| compound | case | method | remark | result |
|---|---|---|---|---|
| otherwise H-covered Si(110) | band of the rock of CH3 bonded to Ga (mixed with the rock of CH3 bonded to Si; the highest in wavenumber of 3 such; one mode per cell) at the reacting site after the step Ga(CH3)3(g) → Ga(CH3)2* + CH3* (at two bonded surface atoms (bare Si and bare Si)), 1.3 nm² cell | GGA-PBEsol | not checked against measurements; the product may have lower forms; rough, from few k-points | infrared intensity (per cell, summed over both in-plane directions) 230 km/mol |
| amorphous InGaZnO4 with 6.9 OH per nm² | band of the bend of OH bonded to two Zn (mixed with the bend of OH bonded to Ga and In; the lower in wavenumber of 2 such; one mode per cell) at the reacting site before the step O-H* + O-AlMe2* → (O)2AlMe* + CH4 (earlier: AlMe3 monomer binds at O-H and loses Me as CH4), 1.2 nm² cell | r²SCAN+rVV10 | not checked against measurements; one small patch, and a learned potential made the glass; noisy force constants | infrared intensity (per cell, field normal to the surface) 8.9 km/mol |
| a-SiO2 with 4.1 surface OH sites per nm² | band of the bend of OH bonded to Si (the higher in wavenumber of 2 such; one mode per cell) at the reacting site before the step O-H* + O-Ru(EtCp)* → (O)2Ru* + EtCpH (earlier: Ru(EtCp)(dmpd) binds at O-H and loses dmpd as Hdmpd; dmpd = 2,4-dimethylpentadienyl), 1.5 nm² cell | GGA-PBEsol | not checked against measurements; one small patch, and a learned potential made the glass | infrared intensity (per cell, field normal to the surface) 10 km/mol |
| β-Si3N4(0001) with NH2 and NH coverages of 6.0 and 6.0 nm⁻² | band of the antisymmetric N-H stretch of NH2 bonded to Si (one mode per cell) at the reacting site before the step N-H* + N-HfCl3* → (N)2HfCl2* + HCl (earlier: HfCl4 binds at N-H and loses Cl as HCl), 1.5 nm² cell | GGA-PBEsol | not checked against measurements; rough, from few k-points | infrared intensity (per cell, summed over both in-plane directions) 32 km/mol |